Simulation summary

DFT (LDA) predicts that MgSnBi2 (space group I-42d) has a formation energy per atom of 0.01 eV per atom.